Computed values

We ran r2SCAN+U on triclinic RbMnAs2O7 in P-1 and found that its largest sphere-integrated spin magnetic moment is 3.36 Bohr magnetons.
We ran r2SCAN meta-GGA on orthorhombic MoCrNi6 in Fmmm and found that its largest sphere-integrated spin magnetic moment is 2.33 Bohr magnetons.
When monoclinic Sr7Ru4O19 in C2/m is calculated with r2SCAN meta-GGA, the largest sphere-integrated spin magnetic moment is 1.12 Bohr magnetons.
We ran r2SCAN meta-GGA on tetragonal ordered TiFeRhIn0.5Al0.5 in P-4m2 and found that its largest sphere-integrated spin magnetic moment is 2.50 Bohr magnetons, its average spin splitting within 1 eV below the valence band maximum is 0.111 eV, its avg. spin splitting (CBM to CBM + 1 eV) is 0.11 eV and its highest degree of spin polarisation of an electric current is 29 %.
We ran r2SCAN+U on cubic Be3Mn4Ge3O12S in P-43n and found that its largest sphere-integrated spin magnetic moment is 4.09 Bohr magnetons, its average spin splitting within 1 eV below the valence band maximum is 0.001 eV and its avg. spin splitting (CBM to CBM + 1 eV) is 0.00 eV.
When trigonal Cs3Mn2InBr9 in P-3m1 is calculated with r2SCAN+U+rVV10, the largest sphere-integrated spin magnetic moment is 4.49 Bohr magnetons.
We ran r2SCAN meta-GGA on cubic Cs2LiMn(CN)6 in Fm-3m and found that its largest sphere-integrated spin magnetic moment is 1.63 Bohr magnetons.
When YFeGe2 in P21/m is calculated with r2SCAN meta-GGA, the largest sphere-integrated spin magnetic moment is 1.77 Bohr magnetons.